MgRh2B (space group Pmma) by r²SCAN (remark: elastically unstable) → density 7.73 g/cm³
InZn2 (space group P6_3/mmc) by r²SCAN → density 7.37 g/cm³
ZnTe (space group P4_2/mnm) by r2SCAN+rVV10 → density 5.42 g/cm³; vs experiment: ZnTe (zincblende, F-43m): density 5.636 g/cm³
Ga2SbS4 (space group I4/m) by r2SCAN+rVV10 → density 3.96 g/cm³
Mo3B2 (space group Immm) by r²SCAN (remark: elastically unstable) → density 8.88 g/cm³; vs experiment: Mo3B2 (P4/mbm): density 9.071 g/cm³ (X-ray density)
Bi2Te3 (space group Pnma) by r2SCAN+rVV10 (remark: elastically unstable) → density 7.58 g/cm³; vs experiment: Bi2Te3 (R-3m): density 7.5 g/cm³ (solid at its melting point)
Ga4AuRh3La2 (space group P-4m2) by r²SCAN (remark: elastically unstable) → density 9.15 g/cm³
MgScVO4 (space group C2/m) by r2SCAN+U → density 3.86 g/cm³